| crystal | symmetry | system | functional | remark | surface energy [J/m2] |
|---|---|---|---|---|---|
| Ba2CuZn | R3m | (11-20) surface, 8.9 Å film | PBEsol | - | 0.56 |
| scandium oxide Sc₂O | I4₁/amd, tetragonal | (110) slab, 10.8 Å film | r2SCAN | - | 1.75 |
| Pd-Au-Ag compound Pd₂Au₈Ag | C2/m, monoclinic | (100) slab, 14.0 Å film | PET-MAD-S 1.6 (machine-learned potential) | - | 1.34 |
| lanthanum iron silicide LaFe₂Si | R3m, rhombohedral | (112̄0) slab, 3.9 Å film | PBEsol | - | 1.84 |
| (112̄0) CaGeO₃ surface | R3̄, rhombohedral | 7.7 Å film | PBEsol | - | 0.89 |
| (110) ordered RuGe₀.₂₅Si₀.₇₅ surface | P4/mmm, tetragonal | 10.4 Å film | PET-OMat-S (machine-learned potential) | - | 1.43 |
| (010) ordered In₁.₅Al₀.₅NAs surface | Cm, monoclinic | 3.6 Å film | r2SCAN+rVV10 | doubtful: it includes the strain energy of another functional's geometry | 0.53 |
| (001) perovskite CaNbO₃ surface | - | 8.2 Å film | PBEsol | - | 1.35 |
| HgZnTe2 | Pna21 | (100) surface, 11.5 Å film | rMS-RPBEl | doubtful: it includes the strain energy of another functional's geometry | 0.09 |
| Fe-Co-Pd compound FeCoPd₄ | P4/mmm, tetragonal | (101) slab, 10.5 Å film | r2SCAN | - | 1.85 |
| Sc2Pd3Sn2 | R3m | (11-20) surface, 9.1 Å film | LDA | doubtful: it includes the strain energy of another functional's geometry | 1.54 |
| Ga5AlP4As2 | Cm | (010) surface, 5.8 Å film | PBEsol | - | 0.83 |